Calculated properties

[PET-OMat-S (machine-learned potential)] (100)-oriented tetragonal Y₄AsTe₃ surface [I4/mmm, No. 139], 6.0 Å slab: surface energy σ = 0.31 J/m2
[BLYP] (001)-oriented orthorhombic AuAg₃ surface [Cmcm, No. 63], 7.1 Å slab (remark: doubtful: it includes the strain energy of another functional's geometry): surface energy σ = 0.51 J/m2
[DFT-r2SCAN] Ba3Ti2SnO9 [P-3m1], neutral Ti vacancy, 30-atom cell, from the pure elements: defect formation energy = 15.59 eV
[DFT (LDA)] (100)-oriented monoclinic Rb₂CaBr₄ surface [C2/m, No. 12], 12.2 Å slab: theoretical lowest direct bandgap = 3.918 eV
[optB88-vdW] monoclinic Sr₂NbN₃ [C2/c, No. 15], Si dopant on a N site (Si_{N}) (site 3 of 4), on 1 of 12 sublattice sites (remark: doubtful: it includes the strain energy of another functional's geometry): ΔE_sub = 4.18 eV
[DFT-PBEsol] monoclinic Au₃InBi₂ [C2/m, No. 12], Mg dopant on an In site (Mg_{In}), on 1 of 6 sublattice sites: cell parameter a = 7.681 Å, unit-cell edge length b = 13.58 Å, cell parameter along the c axis = 5.514 Å, mean distance between the dopant and its 6 nearest neighbours = 2.820 Å, relative variation of the volume per atom = -0.288 %
[rVV10] orthorhombic HfSnS₄ [Pmc2₁, No. 26]: lowest q = 0 optical phonon frequency ν_opt (minus sign if imaginary) = 21.87 cm-1
[DFT-PBEsol] orthorhombic HfMnIr₂ [Pmmm, No. 47], neutral Hf vacancy (V_{Hf}), pure-element reservoirs, 32-atom supercell: defect formation energy = 4.77 eV
[PBEsol+DMFT] Pd₄Ni, (001) surface slab, film thickness ~9 Å, {100}-oriented with respect to the parent cubic axes, Li in place of the outermost Pd: long-time d-shell moment in the paramagnet (maximum over sites) = 0.627 Bohr magnetons, largest unscreened (instantaneous) d-shell local moment = 1.034 Bohr magnetons, effective mass enhancement = 3.466
[DFT-HSE06] (110)-oriented tetragonal HfTi₃Pd₂ surface [P4mm, No. 99], 4.4 Å slab: work function = 4.14 eV
[SevenNet-0 (machine-learned potential)] tetragonal Pu₄O₄ICl₃ [I4mm, No. 107]: formation energy = -2.71 eV per atom
[DFT-HSE06] (100)-oriented tetragonal SrMg₂InSn surface [I4mm, No. 107], 4.7 Å slab (remark: doubtful: it includes the strain energy of another functional's geometry): surface energy σ = 0.76 J/m2
[HLE16] chalcopyrite copper aluminum diselenide [I4̄2d, No. 122], Sn dopant on a Se site (Sn_{Se}), on 1 of 16 sublattice sites: total spin moment per cell = 1.996 Bohr magnetons, largest single-site spin moment (m_max) = 0.674 Bohr magnetons
[r²SCAN+D3(BJ)] (112̄0)-oriented rhombohedral Cd₄ZnS₄Te surface [R3m, No. 160], 8.3 Å slab: surface energy σ = 0.42 J/m2
[HISS] (010)-oriented monoclinic Fe₃Si₄ surface [C2/m, No. 12], 3.6 Å slab: DOS within ~0.2 eV of E_F = 0.217 states/eV per atom, degree of spin polarisation around E_F = 48.60 %, largest single-site spin moment (m_max) = 2.940 Bohr magnetons
[DFT-HSE06] V2MoMn [F-43m], (110) surface, 10.4 Å film: work function = 4.75 eV
[SOGGA11] Ag2CO3 [P21/m], Co substituting for C, 1 in 6 (remark: doubtful: the moment doesn't fit the electron count, so bands are partly filled on this k-mesh): total spin moment per cell = 3.83 Bohr magnetons, largest single-site spin moment (m_max) = 2.534 Bohr magnetons
[DFT-r2SCAN] monoclinic BaCaGeS₄ [P2₁/m, No. 11], Br dopant on a S site (Br_{S}) (site 1 of 3), on 1 of 16 sublattice sites: ΔE_sub = 0.61 eV
[HISS] triclinic CsGeBrI₂ [P1, No. 1]: theoretical largest spacing between adjacent energy levels near the Fermi level = 1.764 eV, theoretical energy gap between occupied and unoccupied states = 1.764 eV
[DFT-HSE06] Ga7AlP7As [Cm], Ge substituting for P (site 1 of 7), 1 in 14 (remark: doubtful): total spin moment per cell = 0.000 Bohr magnetons, largest single-site spin moment (m_max) = 0.000 Bohr magnetons
[HISS] (112̄0)-oriented rhombohedral CuCoS₂ surface [R3̄m, No. 166], 8.3 Å slab: theoretical lowest direct bandgap = 1.827 eV
[DFT-PBEsol] B1 lanthanum monotelluride: DOS within ~0.4 eV of E_F = 0.655 states/eV per atom, shear modulus (VRH average) = 23.29 GPa, Hill Young's modulus E_H = 62.18 GPa, elastic stiffness c11 = 162.3 GPa, elastic stiffness c12 = 13.02 GPa, elastic stiffness c44 = 7.75 GPa
[r²SCAN+rVV10] orthorhombic Ba₂PbSrO₄ [Cmmm, No. 65] (remark: doubtful): reciprocal of the direction-averaged inverse hole effective mass = 0.836 m0
[optB88-vdW] orthorhombic Sc₂Zn₃In₃ [Pmmm, No. 47], Nb dopant on a Sc site (Nb_{Sc}), doped with 12.5% niobium: DOS within ~0.4 eV of E_F = 0.434 states/eV per atom